DFT results

LiGaSSe, two-dimensional crystal by DFT (LDA) (remark: doubtful) -> work function 6.1 eV
HgPbSe2 [#123] by vdW-DF2 -> Debye temperature derived from elastic moduli 158.2 K
Na2S3 [Cmc21] by DFT-PBEsol -> mean atomic volume 21 Å3/atom
InB3Sb4 [#6] by DFT-PBE -> mean atomic volume 22 Å3/atom
ordered GeTe0.5Se0.5 [#160], (0001) plane strained biaxially by -1% by DFT-PBEsol -> effective mass of electrons 0.41 m_e
ordered Ta0.5Nb0.5N [#123] by DFT (LDA) -> mean density of states in a window of roughly ±0.2 eV centred on E_F 0.414 states/eV per atom, mean Fermi speed 8.464 10⁵ m/s
TiB [Pnma], +1% biaxial strain in the (100) plane by DFT-PBE -> mean density of states in a window of roughly ±0.2 eV centred on E_F 0.527 states/eV per atom, E(ε) − E(0) 3.080 meV per atom, mean in-plane stress (negative in compression) 4.538 GPa
ordered Sc0.6Al0.4N [#166], uniaxial [11-20] strain of -0.75% by DFT-PBE -> mean transverse strain ε_trans 0.170 %
Na2BiSbO6 [#146], under biaxial strain of +1% in the (0001) plane, other dimensions fixed by PET-OMat-S (machine-learned potential) -> E(ε) − E(0) 2.122 meV per atom, mean in-plane stress (negative in compression) 2.317 GPa
GaAl2 [#15] by DFT-PBEsol -> ρ 4.101 g/cm3
Hf4CN2 [#67] by PET-OMAD-S (machine-learned potential) -> lowest optical phonon frequency at Γ (imaginary shown as negative) 65.10 1/cm
spinel manganese thiochromite by DFT-PBE (remark: not the ground state; doubtful) -> magnetic moment per atom 1.6 μ_B/atom; vs measured: saturation moment per atom 0.181 μB (spinel, 4.2 K, at 10 kOe)
ordered ScTa0.5Nb0.5Se3 [#146], under 0.5 GPa pressure by DFT-PBE -> volumetric strain -0.860 %
BiPb2TaO6 [#38] by SevenNet-l3i5 (machine-learned potential) -> E_f -1.7 eV atom⁻¹
Sc2AlN3 [#139], uniaxial [110] strain of +1% by SevenNet-0+D3(BJ) (machine-learned potential) -> mean atomic volume 10 Å3/atom
Cs3SbAsBr9 [#156] by PET-OMat-S (machine-learned potential) -> elastic modulus C44 4.69 GPa, Poisson's ratio ν_H in the Hill approximation 0.280, longitudinal sound velocity v_l (polycrystalline) 1.952 km s⁻¹, polycrystalline transverse sound velocity 1.078 km s⁻¹, Debye temperature derived from elastic moduli 105.0 K